Calculated properties

3C-SiC (F-43m), Mn on C's site, charge +2, 3 unpaired electrons, Mn relaxed off the site, like an interstitial beside a vacancy, no free-carrier scattering, 1e20 defects/cm³
functional: HSE06 (partly with r2SCAN force constants) + T-matrix and Boltzmann transport
remark: the same calculation in r2SCAN missed its lab check on dopants that give free carriers; the defect's scattering is probably a little low; leaves out scattering by the defect's spin or reorientation; from a small supercell, whose images affect the defect strongly
mean phonon-defect scattering rate τ⁻¹ at a frequency of 2 THz: 0.80 ns⁻¹
mean phonon-defect scattering rate τ⁻¹ at a frequency of 3 THz: 8.6 ns⁻¹
mean phonon-defect scattering rate τ⁻¹ at a frequency of 4 THz: 220 ns⁻¹
mean phonon-defect scattering rate τ⁻¹ at a frequency of 6 THz: 200 ns⁻¹
mean phonon-defect scattering rate τ⁻¹ at a frequency of 8 THz: 230 ns⁻¹
mean phonon-defect scattering rate τ⁻¹ at a frequency of 12 THz: 170 ns⁻¹